Calculated properties

monoclinic TiNb3Hf3C7 (space group Cm), neutral carbon monovacancy (site 4 of 7), 42-site supercell, all Δμ = 0 relative to the elemental phases by PET-OMAD-S (machine-learned potential) -> formation energy 0.94 eV
orthorhombic ReMoS2Te2 (space group Imm2), neutral sulfur antisite on the rhenium site, 24-site supercell, all Δμ = 0 relative to the elemental phases by GGA-PBEsol -> formation energy 2.73 eV
rhombohedral MoSc2MgO6 (space group R3), neutral oxygen self-interstitial, 40-site supercell, all Δμ = 0 relative to the elemental phases by BEEF-vdW (remark: doubtful: it includes the strain energy of another functional's geometry) -> formation energy -0.85 eV
trigonal TlMg2 (space group P31m), neutral thallium monovacancy (site 2 of 2), 54-atom cell, Mg-rich growth conditions by HSE (remark: doubtful: it includes the strain energy of another functional's geometry) -> formation energy 0.88 eV
monoclinic HgCdSSe (space group Cm), neutral cadmium antisite on the mercury site (next to 3 S and 1 Se), 32-site supercell, all Δμ = 0 relative to the elemental phases by r²SCAN+SOC (remark: doubtful: it includes the strain energy of another functional's geometry) -> formation energy -1.09 eV
hexagonal TlNaO2 (space group P6_3/mmc), neutral oxygen monovacancy, 32-site supercell, all Δμ = 0 relative to the elemental phases by r²SCAN+D3(BJ) -> formation energy 2.65 eV
trigonal Na6OTe2 (space group P-3m1), neutral tellurium self-interstitial, 27-site supercell, all Δμ = 0 relative to the elemental phases by HSE (remark: doubtful: it includes the strain energy of another functional's geometry) -> formation energy 1.21 eV
trigonal Ag3Rh2Mg4 (space group P-3m1), neutral silver antisite on the rhodium site, 36-site supercell, all Δμ = 0 relative to the elemental phases by HSE (remark: doubtful: it includes the strain energy of another functional's geometry) -> formation energy 0.92 eV
AuCu (space group Pmma), neutral Au vacancy, 32-atom cell, Cu-rich by HSE (remark: doubtful: it includes the strain energy of another functional's geometry) -> formation energy 0.92 eV
CuAsSe (space group Pnma), neutral Cu interstitial, 24-atom cell, from the pure elements by HSE (remark: doubtful: it includes the strain energy of another functional's geometry) -> formation energy 1.19 eV
In7As5Sb2 (space group Cm), neutral Sb vacancy (site 1 of 2), 42-atom cell, from the pure elements by vdW-DF2 (remark: doubtful: it includes the strain energy of another functional's geometry) -> formation energy -0.24 eV
hexagonal Ta5Si3N (space group P6_3/mcm), neutral tantalum monovacancy (17-fold site), 36-site supercell, all Δμ = 0 relative to the elemental phases by PET-OMAD-S (machine-learned potential) -> formation energy 2.14 eV
orthorhombic Ag3Pt5 (space group Cmmm), neutral silver monovacancy (next to 4 Ag and 8 Pt), 32-atom cell, Pt-rich growth conditions by PET-OMat-S (machine-learned potential) -> formation energy 1.00 eV
cubic trisodium nitride (Na3N) (space group Pm-3m), neutral nitrogen monovacancy, 32-atom cell, N-rich growth conditions by optB88-vdW (remark: doubtful: it includes the strain energy of another functional's geometry) -> formation energy 0.10 eV
trigonal Al4In2P5As (space group P3m1), neutral phosphorus monovacancy (site 5 of 5), 48-site supercell, all Δμ = 0 relative to the elemental phases by MACE-MPA-0 (machine-learned potential) -> formation energy 1.81 eV
Pd9In2Sb (space group P4/mmm), neutral In-on-Pd antisite (site 4 of 4), 24-atom cell, from the pure elements by r²SCAN+D3(BJ) -> formation energy -0.34 eV
hexagonal InPd2Sr (space group P6_3/mmc), neutral argon in an interstitial position, 32-site supercell, all Δμ = 0 relative to the elemental phases by BEEF-vdW (remark: doubtful: it includes the strain energy of another functional's geometry) -> formation energy 2.68 eV
triclinic Pd4MgAs2 (space group P1), neutral palladium self-interstitial, 28-site supercell, all Δμ = 0 relative to the elemental phases by r²SCAN (remark: doubtful: it includes the strain energy of another functional's geometry) -> formation energy 0.48 eV
orthorhombic Fe2BiScO6 (space group Amm2), neutral oxygen monovacancy (next to 1 Fe), 30-site supercell, all Δμ = 0 relative to the elemental phases by r²SCAN (remark: not the ground state) -> formation energy 3.72 eV
monoclinic Ge2C (space group P2_1), neutral germanium monovacancy (next to 2 C), 24-atom cell, Ge-rich growth conditions by SCAN+rVV10 (remark: doubtful: it includes the strain energy of another functional's geometry) -> formation energy 1.60 eV
hexagonal MoW3Se2Te6 (space group P-6m2), neutral tellurium antisite on the selenium site, 36-site supercell, all Δμ = 0 relative to the elemental phases by r²SCAN (remark: doubtful: it includes the strain energy of another functional's geometry) -> formation energy 0.67 eV
rhombohedral RuK4N6O12 (space group R-3), neutral nitrogen monovacancy, 46-site supercell, all Δμ = 0 relative to the elemental phases by r²SCAN -> formation energy 1.38 eV
monoclinic W3NbSe6Te2 (space group Pm), neutral tungsten monovacancy (site 3 of 3), 24-site supercell, all Δμ = 0 relative to the elemental phases by r²SCAN (remark: doubtful: it includes the strain energy of another functional's geometry) -> formation energy 3.57 eV
trigonal UNa2F6 (space group P321), neutral uranium antisite on the sodium site, 27-site supercell, all Δμ = 0 relative to the elemental phases by HSE (remark: doubtful: it includes the strain energy of another functional's geometry) -> formation energy -0.68 eV